| compound | space group | case | method | remark | result | measured |
|---|---|---|---|---|---|---|
| NaSc3Ti6Ta4NS25 | P3 | - | DFT (r2SCAN) | - | volume 23.2 Å³/atom | - |
| trigonal Sb5AsTe3 | #156 | - | r2SCAN+rVV10 | - | elongation of the equilibrium shape 1 | - |
| CuBTe2 | Pna21 | - | HSE06+D3 | - | volume 20.7 Å³/atom | - |
| rhombohedral KScO2 | #166 | - | DFT-PBEsol | - | shear modulus 68 GPa; Young's modulus 168 GPa | - |
| tetragonal MgCd4O5 | #87 | - | hybrid DFT (HSE06) | - | calculated least direct gap 2.60 eV; calculated band gap with spin-orbit coupling 1.33 eV | - |
| monoclinic Ag2In2Te3S | #5 | (101)-oriented surface | r2SCAN+rVV10 | - | surface energy 0.42 J/m2 | - |
| monoclinic Mg11As4Se5 | #12 | - | hybrid DFT (HSE06) | - | calculated least direct gap 2.24 eV; calculated band gap with spin-orbit coupling 2.21 eV | - |
| tetragonal Sr4LaAsSe4 | #87 | (100)-oriented surface | r2SCAN+rVV10 | - | surface energy 0.70 J/m2 | - |
| orthorhombic Cu2CdSiS4 | #31 | (010)-oriented surface | r2SCAN+rVV10 | - | surface energy 0.39 J/m2 | - |
| rhombohedral Hf4Ru5Si | #166 | - | DFT (r2SCAN) | - | shear modulus 109 GPa; Young's modulus 280 GPa | - |
| orthorhombic CsLiBa2Th4N3F13 | #65 | - | r2SCAN+rVV10 | - | shear modulus 48 GPa; Young's modulus 124 GPa | - |
| orthorhombic Zr3Re2OsSi2B | #38 | (100)-oriented surface | DFT (r2SCAN) | - | surface energy 2.85 J/m2 | - |
| rhombohedral WTeO6 | #148 | (02-21)-oriented surface | band alignment in G0W0 (on r2SCAN's bands) | about 1.3 eV less on a face of like energy | ionisation energy by G0W0 9.41 eV; electron affinity by G0W0 5.76 eV | - |
| rhombohedral La5Ni3Ga2Si3BrF | #160 | - | r2SCAN+rVV10 | the magnetic order is undecided | largest atomic moment 0.22 μB; magnetisation 0.03 T; size of the spin polarisation at Fermi level 7 % | - |
| cubic Zr3Hg | #223 | - | DFT (r2SCAN) | - | formation energy -0.22 eV/atom | - |
| tetragonal LiAl2SbTe2 | #119 | - | HSE06+D3 | - | volume 28.0 Å³/atom | - |
| trigonal YZrBe2Si2 | #164 | - | DFT (r2SCAN) | - | calculated band gap 0.00 eV | - |
| trigonal RuIr2Zn9 | #164 | - | DFT (r2SCAN) | - | formation energy -0.12 eV/atom | - |
| monoclinic In11Ga12Ge2P23 | #6 | - | r2SCANh | - | calculated band gap 0.96 eV | - |
| orthorhombic Sr2La2Sc2O7S | #65 | - | DFT (r2SCAN) | - | bulk modulus 106 GPa | - |
| rhombohedral MgZr2Nb2Al5 | #166 | - | DFT (r2SCAN) | - | bulk modulus 121 GPa | - |
| rhombohedral Ca7GeTe8F48 | #160 | (11-20)-oriented surface | DFT (r2SCAN) | - | surface energy 0.30 J/m2 | - |
| triclinic TiTa6V12WS38 | #1 | - | DFT (r2SCAN) | the magnetic order is undecided | largest atomic moment 1.73 μB; magnetisation 0.14 T; lead of parallel spins over the best other order -2 meV per magnetic atom | - |
| tetragonal Na4Ag2MnCl8 | #129 | neutral Ag vacancy | r2SCAN+rVV10 | - | change of the net moment by a vacancy 0.00 μB | - |
| orthorhombic CdTiO3 | #62 | - | r2SCAN+U | - | shear modulus 98 GPa; Young's modulus 255 GPa | shear modulus = 98 GPa (perovskite, isotropic aggregate value) |
| triclinic AgCuMgSiTe3Se | #1 | - | hybrid DFT (HSE06) | - | complexity factor of the holes in HSE06 1.0; hole mass in HSE06, in the lightest direction 0.26 mₑ; hole mass in HSE06, in the heaviest direction 0.97 mₑ; least vertical distance from the holes' band to the next, near its edge, in HSE06 0.06 eV; assured complexity factor of the holes in HSE06 1.0; assured density-of-states mass of the holes in HSE06 0.47 mₑ | - |
| hexagonal Sc2Nb2AlC2Br | #194 | - | DFT (r2SCAN) | - | shear modulus 87 GPa; Young's modulus 214 GPa | - |
| cubic RbW2O6 | #227 | - | DFT (r2SCAN) | - | largest atomic moment 0.23 μB; magnetisation 0.09 T; size of the spin polarisation at Fermi level 100 %; lead of parallel spins over the best other order 11 meV per magnetic atom | - |
| triclinic Cu2Ga3Al3TeS9 | #1 | - | DFT (r2SCAN) | - | volume 21.1 Å³/atom | - |
| orthorhombic Ga3SbAs2 | #44 | - | r2SCAN+rVV10 | - | density 5.46 g/cm³; cohesive energy 3.34 eV/atom | - |
| cubic Cs4SnSe4 | #215 | - | DFT (r2SCAN) | - | net magnetic moment 0.00 μB/atom | - |
| K3Rh9In3Sn8 | Pmm2 | - | r2SCAN+rVV10 | - | elongation of the equilibrium shape 1.04; flatness of the equilibrium shape 4.84; share of the equilibrium shape on its main form of face 70 %; mean surface energy of the equilibrium shape 0.30 J/m²; formation energy of a 5 nm particle -0.275 eV per atom; sphericity of the equilibrium shape 0.61 | - |